Simulation summary

a learned potential gives glassy Si0.91Ti0.09O1.66N0.226 a mass per unit volume of 2.375 g/cm³, a total atomic number density of 69.285 atoms/nm³ and a mean cationic coordination number of 4.038.
r2SCAN+rVV10 predicts that amorphous Zr69Si25Hf6 oxide (remark: a learned potential made the glass) has a mass per unit volume of 5.06 g/cm³.
r2SCAN+rVV10 gives a-Si0.7Sr0.24Al0.06OxNy (N/(N+O) = 0.68) (remark: a learned potential made the glass) an average Z*(Al) of 2.58 e, an average Z*(N) of -2.35 e, an average Z*(O) of -2.01 e, an average Z*(Si) of 3.04 e and an average Z*(Sr) of 2.48 e.
r2SCAN+rVV10 predicts that glassy (In2O3)0.786(SiO2)0.107(SnO2)0.107 (remark: a learned potential made the glass) has a harmonic specific heat at 100 K of 0.167 J g⁻¹ K⁻¹, a harmonic specific heat at 150 K of 0.241 J g⁻¹ K⁻¹, a harmonic specific heat at 200 K of 0.298 J g⁻¹ K⁻¹, a harmonic specific heat at 250 K of 0.339 J g⁻¹ K⁻¹, a harmonic specific heat at 300 K of 0.369 J g⁻¹ K⁻¹ and a harmonic specific heat at 400 K of 0.407 J g⁻¹ K⁻¹.
HSE06 predicts that Nb on Si's site in amorphous Si2N2O (mean over sites) (remark: this method missed its lab check in oxides; a learned potential made the glass) has an ε_vert(-1→0) − E_VBM of 2.19 eV and an E_CBM − ε_vert(-1→0) of 2.58 eV.
r2SCAN+rVV10 gives glassy (SnO2)0.509(In2O3)0.242(ZnO)0.248 (remark: a learned potential made the glass) a density (d) of 6.586 g/cm³, an elastic modulus of 109.927 GPa, a mean cationic coordination number ⟨CN⟩ of 5.451, an average distance between bonded atoms of 2.092 Å and an energy of formation of -1.747 eV per atom.
HSE06 predicts that a Ce_Si center in glassy Na22.22Si22.22O55.56 (at.%) (arithmetic mean over sites) (remark: this method failed its lab check; a learned potential made the glass; HSE06 spreads holes too much in silica; the carrier often lies away from the defect) has a charge-state transition level (1+/0) referenced to the VBM of 0.42 eV and a charge-state transition level (1+/0) under the CBM of 4.79 eV.
r2SCAN gives glassy La0.48Si0.4Y0.12O1.074N0.418 (remark: a learned potential made the glass) a ΔEf of -2.854 eV per atom.